First-principles data

C26H30Co2N16O6 [P-1, #2] by r2SCAN+rVV10 => in-plane hole effective mass 13 m_e, m*_DOS,h 7.0 m_e, effective valence band density of states (300 K) 4.6e+20 cm^-3, energy offset ΔE to the next same-spin valence band 0.05 eV, energy separation between the spin-up and spin-down valence-band maxima 0.25 eV
MnGe5Cl12 [C2/m, #12] by r2SCAN+U+rVV10 => in-plane hole effective mass 1.8 m_e, m*_DOS,h 3.2 m_e, effective valence band density of states (300 K) 1.4e+20 cm^-3, energy offset ΔE to the next same-spin valence band 0.00 eV, energy separation between the spin-up and spin-down valence-band maxima 0.04 eV
V(SO4)2Cl [C2/m, #12] by r2SCAN+rVV10 => in-plane hole effective mass 4.8 m_e, m*_DOS,h 9.6 m_e, effective valence band density of states (300 K) 7.5e+20 cm^-3, energy offset ΔE to the next same-spin valence band 0.16 eV, energy separation between the spin-up and spin-down valence-band maxima 0.11 eV
NaUBr4 [C2/m, #12] by r2SCAN+rVV10 => in-plane hole effective mass 5.3 m_e, m*_DOS,h 9.2 m_e, effective valence band density of states (300 K) 7e+20 cm^-3, energy offset ΔE to the next same-spin valence band 0.00 eV, energy separation between the spin-up and spin-down valence-band maxima 2.81 eV
V3OF11 [P1, #1] by r2SCAN+U+rVV10 => in-plane hole effective mass 5.6 m_e, m*_DOS,h 7.8 m_e, effective valence band density of states (300 K) 5.5e+20 cm^-3, energy offset ΔE to the next same-spin valence band 0.00 eV, energy separation between the spin-up and spin-down valence-band maxima 0.22 eV
C8H8CuN6O4 [P21/c, #14] by r2SCAN+rVV10 => in-plane hole effective mass 5.4 m_e, m*_DOS,h 6.8 m_e, effective valence band density of states (300 K) 4.4e+20 cm^-3, energy offset ΔE to the next same-spin valence band 0.00 eV, energy separation between the spin-up and spin-down valence-band maxima 0.66 eV
PbIn2NpCl8 [P2/m, #10] by r2SCAN+rVV10 => in-plane hole effective mass 1.7 m_e, m*_DOS,h 2.7 m_e, effective valence band density of states (300 K) 1.1e+20 cm^-3, energy offset ΔE to the next same-spin valence band 0.06 eV, energy separation between the spin-up and spin-down valence-band maxima 0.06 eV
CrIrBr6 [C2] by r2SCAN+U+rVV10 => in-plane hole effective mass 2.7 m_e, m*_DOS,h 1.9 m_e, effective valence band density of states (300 K) 6.4e+19 cm^-3, energy offset ΔE to the next same-spin valence band 0.25 eV, energy separation between the spin-up and spin-down valence-band maxima 0.03 eV
NaNpI4 [C2/m, #12] by r2SCAN+rVV10 => in-plane hole effective mass 1.9 m_e, m*_DOS,h 3.0 m_e, effective valence band density of states (300 K) 1.3e+20 cm^-3, energy offset ΔE to the next same-spin valence band 0.00 eV, energy separation between the spin-up and spin-down valence-band maxima 0.96 eV
Sc2Br3Cl [C2/m, #12] by r2SCAN+rVV10 => in-plane hole effective mass 4.6 m_e, m*_DOS,h 3.2 m_e, effective valence band density of states (300 K) 1.4e+20 cm^-3, energy offset ΔE to the next same-spin valence band 0.04 eV, energy separation between the spin-up and spin-down valence-band maxima 0.11 eV
NiMn5O12 [C2/m, #12] by r2SCAN+U+rVV10 => in-plane hole effective mass 3.2 m_e, m*_DOS,h 9.4 m_e, effective valence band density of states (300 K) 7.3e+20 cm^-3, energy offset ΔE to the next same-spin valence band 0.01 eV, energy separation between the spin-up and spin-down valence-band maxima 0.20 eV